Calculated properties

We ran r2SCAN+SOC on a neutral Pd vacancy in Zr4RuPd [P4/mmm] (24-atom cell) and found that its density of states N(E) averaged over approximately EF ± 0.4 eV is 0.818 states/eV per atom. When a neutral Pd vacancy (VPd) in Sc3PdAg2 [P4/mmm, #123] (calculated in a cell of 24 atoms) is calculated with HSE06, the density of states N(E) averaged over approximately EF ± 0.4 eV is 0.628 states/eV per atom. When HfTiMo2N2 [Pm, #6] is calculated with r²SCAN, the density of states N(E) averaged over approximately EF ± 0.4 eV is 0.436 states/eV per atom. When Al on the Pt site (AlPt) in LaPtAs [P6_3/mmc, #194] (substituted fraction x = 1/8) is calculated with PBEsol, the density of states N(E) averaged over approximately EF ± 0.4 eV is 0.514 states/eV per atom. We ran WC on Pt4Pd7Ni [P-3m1] (remark: doubtful: the run may have ended in a false, metastable or unconverged electronic or spin state) and found that its density of states N(E) averaged over approximately EF ± 0.4 eV is 1.735 states/eV per atom and its largest atomic spin magnetic moment is 0.000 Bohr magnetons. We ran PBEsol on Sb substituting for Te in CuGa2Te4 [P-42m] (1 in 16) and found that its density of states N(E) averaged over approximately EF ± 0.4 eV is 0.373 states/eV per atom. We ran optB86b-vdW on Cu7Zn [Fm-3m, #225] and found that its density of states N(E) averaged over approximately EF ± 0.4 eV is 0.287 states/eV per atom. When AlB2-type ScB2 [P6/mmm] is calculated with LDA, the density of states N(E) averaged over approximately EF ± 0.4 eV is 0.305 states/eV per atom. We ran PBEsol on a neutral Cu vacancy (VCu) (next to 10 Cu and 2 Sn) in Cu8Sn [I4/mmm, #139] (calculated in a cell of 27 atoms) and found that its density of states N(E) averaged over approximately EF ± 0.4 eV is 0.313 states/eV per atom. When Ti3Ni2AgAl15 [Cm, #8] is calculated with v2-sregTM, the density of states N(E) averaged over approximately EF ± 0.4 eV is 0.503 states/eV per atom. We ran r²SCAN on BaLa8Ir4 [C2/m, #12] and found that its density of states N(E) averaged over approximately EF ± 0.4 eV is 0.882 states/eV per atom. When Hf4CoP [P4/mcc, #124] is calculated with SOGGA, the density of states N(E) averaged over approximately EF ± 0.4 eV is 0.896 states/eV per atom. When Bi on the Sn site (BiSn) in NbSnS2Se2 [P-3m1, #164] (substituted fraction x = 1/4) is calculated with optB88-vdW, the density of states N(E) averaged over approximately EF ± 0.4 eV is 0.387 states/eV per atom. We ran r²SCAN on S on the P site (SP) in Zr5Pb3P [P6_3/mcm, #193] (substituted fraction x = 1/4) and found that its density of states N(E) averaged over approximately EF ± 0.4 eV is 0.502 states/eV per atom. We ran PBEsol on CaLaCo4 [F-43m, #216] and found that its density of states N(E) averaged over approximately EF ± 0.4 eV is 1.373 states/eV per atom, its spin polarisation near the Fermi level is -50.65 % and its largest atomic spin magnetic moment is 0.832 Bohr magnetons. When Cd substituting for Mg (10-fold site) in Mg5YPt [Cmcm] (1 in 30) is calculated with r²SCAN, the density of states N(E) averaged over approximately EF ± 0.4 eV is 0.448 states/eV per atom. We ran PBEsol on a neutral Ir vacancy (VIr) in SrIr2In9 [P6/mmm, #191] (calculated in a cell of 36 atoms) and found that its density of states N(E) averaged over approximately EF ± 0.4 eV is 0.354 states/eV per atom. When P on the S site (PS) (site 1 of 2) in Pt2SSe2Te [Cm, #8] (substituted fraction x = 1/6) is calculated with r²SCAN, the density of states N(E) averaged over approximately EF ± 0.4 eV is 0.206 states/eV per atom. When Mn substituting for Nb (site 3 of 3) in TaNb5Mo6 [C2/m] (1 in 10) is calculated with r²SCAN, the density of states N(E) averaged over approximately EF ± 0.4 eV is 0.631 states/eV per atom. We ran LDA on a neutral Ge vacancy (VGe) (site 2 of 3) in Sn2Si4C3Ge3 [Pm, #6] (calculated in a cell of 24 atoms) and found that its density of states N(E) averaged over approximately EF ± 0.4 eV is 0.209 states/eV per atom. When a neutral Al antisite on the Pt site (AlPt) in Co2PtNiAl4 [R-3m, #166] (calculated in a cell of 32 atoms) is calculated with r2SCAN+rVV10, the density of states N(E) averaged over approximately EF ± 0.4 eV is 0.257 states/eV per atom, the spin polarisation near the Fermi level is 8.43 % and the largest atomic spin magnetic moment is 1.239 Bohr magnetons. When a neutral Fe vacancy (VFe) (next to 2 Co, 2 Fe, 6 Ni and 2 Pt) in Fe3CoPtNi3 [Fmmm, #69] (calculated in a cell of 32 atoms) is calculated with HSEsol, the density of states N(E) averaged over approximately EF ± 0.4 eV is 0.255 states/eV per atom, the spin polarisation near the Fermi level is -28.11 %, the net spin magnetic moment per cell is 53.26 Bohr magnetons and the largest atomic spin magnetic moment is 3.403 Bohr magnetons. We ran PBEsol on YAg2Al2 [Cmme, #67] and found that its density of states N(E) averaged over approximately EF ± 0.4 eV is 0.506 states/eV per atom. When S on the O site (S_O) in A-site-ordered perovskite CaMn3V4O12 (substituted fraction x = 1/24) is calculated with PBEsol, the density of states N(E) averaged over approximately EF ± 0.4 eV is 0.503 states/eV per atom, the spin polarisation near the Fermi level is 46.04 %, the net spin magnetic moment per cell is 37.49 Bohr magnetons and the largest atomic spin magnetic moment is 3.679 Bohr magnetons.